LAK on r2SCAN geometries run on In-Zn-O in the amorphous phase (In:Zn at. ratio 1:2), O atom (bonded to 1 In and 2 Zn at 1.92 to 2.15 Å), sample 7, generated by quenching, no defect introduced (remark: such values missed their lab check; a learned potential made the glass) finished: nuclear quadrupole coupling constant C_Q of ¹⁷O = 4.20 MHz
HSE06+D3(BJ)//r2SCAN+rVV10 run on single Si adatom on α-quartz SiO2(0001) with 9.7 geminal silanols per nm² (remark: not checked against measurements; the adatom is only metastable, as it can react with the surface) finished: adatom binding energy relative to the free atom (negative = bound) = -0.916 eV
r2SCAN run on molybdenite (MoS2) (space group P6_3/mmc, hexagonal), rhenium–selenium complex (Re_Mo–Se_S), 2H polytype, at the measured lattice, charge -1, atom: Mo with 5 S at 2.38 to 2.44 Å and 1 Se at 2.56 Å, 2.6 Å from the defect finished: Mo Bader charge q (ground state) = 1.19 e, Mo Bader charge variation ΔQ with respect to the perfect lattice = -0.05 e
PBEsol on HSE06 geometries run on cubic GaAs, tin–vacancy complex (Sn_Ga–V_As), charge +1, spin 1/2, about Cs symmetry, nucleus: As with 3 Ga at 2.44 to 2.46 Å and 1 Sn at 2.73 Å, 5.99 Å from the atom with the most spin (remark: this charge is never the stable one; the isotropic part lacks core polarization; in a test radical the isotropic part was over 25% off the all-electron value) finished: ⁷⁵As isotropic hyperfine coupling constant a_iso = 243 MHz, axial hyperfine interaction parameter b for ⁷⁵As (where A∥ = a + 2b) = 20.8 MHz